PBEsol on r2SCAN geometries run on orthorhombic TiSi (Pnma), point defect Pdᵢ (remark: not checked against measurements) finished: E_sol(Pd) vs. bulk Pd = 3.05 eV
r2SCAN on HSE06 geometries run on 4H-SiC, point defect Ag_{Si}, 4H polytype, charge -2, spin 1/2, on the hexagonal site of Si, about C1 symmetry, nucleus: C with 4 Si at 1.87 to 1.90 Å, 2.91 Å from the atom with the most spin (remark: in a test radical the isotropic part was over 25% off the all-electron value) finished: isotropic ¹³C hyperfine coupling constant = 17.1 MHz, b(¹³C) (where A∥ = a + 2b) = 5.91 MHz
rev-vdW-DF2 run on dissociation of adsorbed CHCHCCHCHCHCO into adsorbed CHCHCCHCHCHC and O on Rh(100) finished: length of the breaking C-O bond in the transition state = 2.22 Å, abs(ν_imag) at the TS, rigid slab = 252 cm^-1, net Bader charge on the adsorbate in the activated complex = -1.24 e, zero-point energy contribution to the forward activation barrier = -0.06 eV
B3LYP-D4/C-PCM with no outer waters run on aqueous [Ru(C2H8N2)(OH)(H2O)3]⁺, octahedral, singlet, ligand bound by 2 amine N; ligand, in any protonation state: ethylenediamine finished: length of the bond between Ru and the amine N of the ligand = 2.099 Å, bond distance between ruthenium and the hydroxyl oxygen = 2.079 Å, shortest ruthenium–water bond length = 2.210 Å, longest Ru–O(aqua) distance = 2.221 Å
HSE06 on r2SCAN geometries run on amorphous indium gallium oxide with an atomic In:Ga ratio of 2:1, In atom (bonded to 5 O; 3.88 Å from the defect) at an O vacancy (charge +2; the missing O was bonded to 2 In and 1 Ga; nearest metals Ga at 2.0 Å, In at 2.0 Å, In at 2.5 Å, In at 3.4 Å and In at 3.4 Å) (remark: such values missed their lab check, which had only other elements; a learned potential made the glass) finished: quadrupole coupling constant C_Q of ¹¹⁵In = 343 MHz
r2SCAN+rVV10 run on B1-phase GaN with Li occupying 8.33% and Ti occupying 16.7% of cation sites, relaxed lattice parameters and positions (zero stress), one Ga₃₆Ti₈Li₄N₄₈ SQS, no configurational averaging finished: effective coordination number of gallium = 5.8, mean bond distance of Ga to its bonded neighbours = 2.098 Å, effective coordination number of lithium = 6.0, mean bond distance of Li to its bonded neighbours = 2.204 Å, effective coordination number of titanium = 5.5, mean bond distance of Ti to its bonded neighbours = 2.059 Å
HISS run on diamond (C), point defect N_{C}, total magnetic moment 0 μB for q = +1 and 1 μB for q = 0 (remark: such values missed their lab check) finished: Eem^vert (e⁻ capture, initial q = +1) = 0.53 eV, vertical photoionization energy for electron emission from charge state 0 = 3.78 eV, Eem for hole capture at q = 0 (vertical, if radiative) = 2.24 eV, vertical optical transition energy for hole ionization at q = +1 = 5.49 eV
rev-vdW-DF2//r2SCAN+rVV10 run on N₂H₄ on pristine hexagonal wurtzite ZnO(101̄0), associative (non-dissociative) adsorption at 0.75 nm⁻² finished: adsorption energy (negative if bound) = -1.83 eV
LAK on r2SCAN geometries run on a-In–Ga–Zn–O with cation ratio In:Ga:Zn = 1:4:1, Ga atom (neighbours O at 1.85, 1.86, 1.92 and 2.00 Å; nearest metal In at 3.15 Å; 2.06 Å from the defect) at an O vacancy (charge +1; the missing O was bonded to 3 Ga; nearest metals Ga at 1.8 Å, Ga at 2.1 Å, Ga at 3.0 Å, Zn at 3.1 Å and Ga at 3.5 Å) (remark: not checked against measurements; a learned potential made the glass; the isotropic part lacks core polarization; this form is never the stable one in HSE06) finished: Ga-69 isotropic HFCC = 192 MHz, principal hyperfine parameter Aii(⁶⁹Ga), smallest by absolute value = 180 MHz, gallium-69 principal hyperfine parameter A of intermediate magnitude = 183 MHz, principal ⁶⁹Ga hyperfine coupling constant of largest magnitude = 214 MHz
transition-state theory with Eckart tunneling on r2SCAN-D4//ωB97X-D3(BJ) run on ligand redistribution RuHCl₃(g) + SiH₄(g) → RuH₂Cl₂(g) + SiH₃Cl(g) (remark: not checked against measurements; a ground state's spin is unsure; spin-contaminated; needs a change of spin, so may be far slower; a path in another spin may be far faster) finished: decadic logarithm of the infinite-pressure rate coefficient in cm³ s⁻¹ molecule⁻¹ for the singlet route at 100 °C = -12.7, decadic logarithm of the infinite-pressure rate coefficient in cm³ s⁻¹ molecule⁻¹ for the singlet route at 200 °C = -12.8, decadic logarithm of the infinite-pressure rate coefficient in cm³ s⁻¹ molecule⁻¹ for the singlet route at 300 °C = -12.9, decadic logarithm of the infinite-pressure rate coefficient in cm³ s⁻¹ molecule⁻¹ for the singlet route at 400 °C = -12.9
optB88-vdW//rev-vdW-DF2 run on CH₃ adsorbed on a (211) iridium surface already carrying 1.6 acetylacetonate groups per square nanometer, 1.82 nm² cell, acac: acetylacetonate (remark: the same calculation in rev-vdW-DF2 missed its lab check on clean surfaces; the layer has a lower arrangement that the search missed; the search may have missed a lower arrangement of the layer) finished: adsorption energy E_ads (negative = bound) = -2.53 eV
HSE06 run on Ge, Bi_{Ge}–N_{Ge} center, at the measured lattice, charge 0, C3v symmetry, local vibrational mode: the only one, 2-fold degenerate finished: harmonic vibrational frequency (64-site supercell, single k-point) = 586 cm^-1
HSE06 ΔSCF on r2SCAN geometries run on C-type Y₂O₃, Zr_{Y}–Hᵢ center, charge 0, on the Y site with 6 O at 2.28 Å, atom: O with 1 Zr at 2.15 Å and 3 Y at 2.30 to 2.39 Å, 2.1 Å from the defect (remark: such values missed their lab check) finished: change in oxygen 1s binding energy from its perfect-crystal value = 0.34 eV
r2SCAN run on tetragonal NbAl₃ (I4/mmm), D022 lattice held at a constant hydrostatic tension of 2 GPa and strained in tension along [001], other stresses relaxed, stress and strain counted from the hydrostatically loaded state (remark: past the first instability in r2SCAN) finished: enthalpy change ΔH at a tensile strain of 17.5% = 299.9 meV/atom, enthalpy change ΔH at a tensile strain of 20% = 371.3 meV/atom, enthalpy change ΔH at a tensile strain of 22.5% = 444.6 meV/atom, enthalpy change ΔH at a tensile strain of 25% = 518.6 meV/atom, enthalpy change ΔH at a tensile strain of 27.5% = 591.9 meV/atom, enthalpy change ΔH at a tensile strain of 30% = 663.7 meV/atom
HSE06 run on near-interfacial V_O defect with one N atom added, a-Al₂O₃ on a-InGaZnO₄, z = 1.2 Å into amorphous Al₂O₃, with z = 0 at interface 1 (remark: one site in one model; the passivant doesn't stay bonded at the defect; includes a wider rearrangement of the stack; an unsure charge correction; this method missed its lab check) finished: Fermi level above the amorphous InGaZnO₄ VBM at which charge states +5 and +3 have equal formation energy = 1.26 eV
DD-r2SCAN run on alpha-quartz SiO₂, S_{O}–Zr_{Si} center, total magnetic moment 1 μB for q = +1 and 0 μB for q = 0 (remark: it has rearranged away from the named sites; such values missed their lab check) finished: Eem^vert (e⁻ capture, initial q = +1) = 5.02 eV, vertical photoionization energy for electron emission from charge state 0 = 8.29 eV, Eem for hole capture at q = 0 (vertical, if radiative) = 2.29 eV, vertical optical transition energy for hole ionization at q = +1 = 5.56 eV